Computed values

* monoclinic Ca$_{2}$AlRhO$_{6}$ (C2/m): DFT-r2SCAN closest Al–O contact distance 1.89 Å, closest Rh–O contact distance 1.95 Å, closest Ca–O contact distance 2.30 Å
* hexagonal YMg$_{3}$Cu$_{2}$ (P6$_{3}$/mmc): DFT-r2SCAN B$_{0}$ 60 GPa
* YTi4Co5 (P4/mmm): DFT-r2SCAN DOS at E$_{F}$ 0.51 per eV per atom
* trigonal Rb$_{3}$YNb$_{2}$O$_{8}$ (P$\bar{3}$m1): r²SCAN shifted to the HSE06 gap n(E ⊥ c) at 589 nm 1.78, refractive index n in the crystallographic c direction at λ = 589 nm 1.84
* CoRu2Ir3 (P21/m): DFT-r2SCAN PDOS(E$_{F}$) of cobalt 3d orbitals per eV per atom of Co 1.00, PDOS(E$_{F}$) of ruthenium 4d orbitals per eV per atom of Ru 0.86, PDOS(E$_{F}$) of iridium 5d orbitals per eV per atom of Ir 0.61
* rhombohedral Rb$_{2}$Cd$_{3}$ScF$_{12}$ (R$\bar{3}$m): DFT-r2SCAN PDOS(E$_{F}$) of cadmium 4d orbitals per eV per atom of Cd 0.18, PDOS(E$_{F}$) of scandium 3d orbitals per eV per atom of Sc 0.005, PDOS(E$_{F}$) of fluorine 2p orbitals per eV per atom of F 0.15
* tetragonal La$_{2}$Ni$_{2}$Sb (P4/mbm): DFT-r2SCAN ħω_p 3.10 eV, rms band velocity at the Fermi level 3.34 ×10⁵ m/s, product of electrical resistivity ρ and carrier mean free path λ 18.4 ×10⁻¹⁶ Ω m², ħω_p,min 2.53 eV, plasma frequency along the direction where it is highest 3.35 eV, resistivity scaling figure of merit ρλ for the best axis 15.2 ×10⁻¹⁶ Ω m²
* orthorhombic calcium indium sulfide (Cccm): r²SCAN+SOC valence-band spin splitting 0.00 meV, valence-band spin-splitting coefficient α 0.00 eV Å, spin splitting of the conduction band 0.00 meV, linear spin-splitting coefficient of the conduction band 0.00 eV Å
* triclinic C$_{13}$H$_{21}$BrN$_{2}$O (P$\bar{1}$): r²SCAN+rVV10 ΔE(VB1–VB2) 0.00 eV
* Heusler Au$_{2}$ZrIn: DFT-r2SCAN color coordinate L* 81, CIELAB red-green coordinate a* 1, CIELAB b* (+ yellow, − blue) 3, CIELAB chroma C* 3
* Fe3V2Sb(PO4)6 (R3): r²SCAN+U heat of formation -2.25 eV atom⁻¹
* orthorhombic CuGaRhO$_{4}$ (Imma): DFT-r2SCAN V/N 10.6 Å3/atom